{"compound": "the gas-phase dissociative ionization e⁻ + S3 → S2 + S⁺ + 2 e⁻", "system": "parent molecule: trisulfur", "method": "CCSD(T)//ωB97X-D3(BJ)", "remark": "not checked against measurements; spin-contaminated", "thermochemical threshold at 0 K [eV]": 12.73}
{"compound": "gas-phase dissociative ionization e⁻ + PhNHMe → Ph + NHMe⁺ (rearranged) + 2 e⁻", "system": "parent molecule: N-methylaniline", "method": "B2GP-PLYP-D3(BJ)//ωB97X-D3(BJ)", "remark": "this method's mean absolute error is over its lab check's limit", "thermochemical threshold at 0 K [eV]": 10.22}
{"compound": "the gas-phase dissociative ionization e⁻ + ZnEt2(py) → ZnEt2⁺ + pyridine + 2 e⁻", "system": "py: pyridine", "method": "B2GP-PLYP-D3(BJ)//ωB97X-D3(BJ)", "remark": "not checked against measurements", "thermochemical threshold at 0 K [eV]": 8.53}
{"compound": "gas-phase dissociative electron attachment e⁻ + P(iPr)Cl2 → P(iPr)Cl⁻ + Cl", "method": "PBE0-D3(BJ)//ωB97X-D3(BJ)", "remark": "not checked against measurements", "thermochemical threshold at 0 K [eV]": 2.33}
{"compound": "the gas-phase dissociative electron attachment e⁻ + MoCl5(NHtBu) → MoCl5⁻ + NHtBu", "method": "PBE0-D3(BJ)//ωB97X-D3(BJ)", "remark": "not checked against measurements; the neutral has a lower form", "thermochemical threshold at 0 K [eV]": -2.74}
{"compound": "the gas-phase dissociative ionization e⁻ + Hguan → guan⁺ (rearranged) + H + 2 e⁻", "system": "parent molecule: N,N'-diisopropyl-N'',N''-dimethylguanidine, guan: the neutral radical of the N,N'-diisopropyl-2-dimethylamidoguanidinato ligand", "method": "ωB97M-V//ωB97X-D3(BJ)", "thermochemical threshold at 0 K [eV]": 9.56}
{"compound": "gas-phase ion-pair formation e⁻ + GaHEt2 → GaHEt⁺ + C2H5⁻ + e⁻", "method": "CCSD(T)//ωB97X-D3(BJ)", "remark": "not checked against measurements", "thermochemical threshold at 0 K [eV]": 9.62}
{"compound": "gas-phase dissociative electron attachment e⁻ + Al(iPr)Cl2 → Al(iPr)Cl + Cl⁻", "method": "B2GP-PLYP-D3(BJ)//ωB97X-D3(BJ)", "remark": "not checked against measurements", "thermochemical threshold at 0 K [eV]": 1.49}
{"compound": "gas-phase dissociative electron attachment e⁻ + ZnMe(dmae) → Zn(dmae)⁻ (rearranged) + CH3", "system": "dmae: 2-dimethylaminoethoxo", "method": "PBE0-D3(BJ)//ωB97X-D3(BJ)", "remark": "not checked against measurements", "thermochemical threshold at 0 K [eV]": 1.91}
{"compound": "gas-phase dissociative ionization e⁻ + OtBu → Me2CO⁺ + CH3 + 2 e⁻", "system": "parent molecule: tert-butoxyl radical", "method": "ωB97M-V//ωB97X-D3(BJ)", "remark": "not checked against measurements", "thermochemical threshold at 0 K [eV]": 9.65}
{"compound": "gas-phase electron-impact dissociative ionization Zn(GeH3)Cl + e⁻ → Cl⁺ + Zn(GeH3) + 2e⁻", "method": "CCSD(T)//ωB97X-D3(BJ)", "remark": "not checked against measurements", "thermochemical threshold at 0 K [eV]": 17.50}
{"compound": "gas-phase dissociative electron attachment e⁻ + ZnMeF → ZnF⁻ + CH3", "method": "B2GP-PLYP-D3(BJ)//ωB97X-D3(BJ)", "remark": "not checked against measurements", "thermochemical threshold at 0 K [eV]": 1.28}
{"compound": "O atom elimination from Nb(O)H upon gas-phase electron capture to leave the NbH⁻ anion", "method": "B2GP-PLYP-D3(BJ)//ωB97X-D3(BJ)", "remark": "not checked against measurements; a ground state's spin is unsure; spin-contaminated", "thermochemical threshold at 0 K [eV]": 7.18}
{"compound": "gas-phase ion-pair formation e⁻ + InMe(OMe)2 → In(OMe)2⁻ + CH3⁺ + e⁻", "method": "ωB97M-V//ωB97X-D3(BJ)", "remark": "not checked against measurements", "thermochemical threshold at 0 K [eV]": 9.81}
{"compound": "the gas-phase dissociative electron attachment e⁻ + SnMe3(tBu) → SnMe3 + tBu⁻", "method": "B2GP-PLYP-D3(BJ)//ωB97X-D3(BJ)", "remark": "not checked against measurements", "thermochemical threshold at 0 K [eV]": 2.75}
{"compound": "gas-phase ion-pair formation e⁻ + AsHMe2 → AsHMe⁺ + CH3⁻ + e⁻", "method": "CCSD(T)//ωB97X-D3(BJ)", "remark": "not checked against measurements", "thermochemical threshold at 0 K [eV]": 11.13}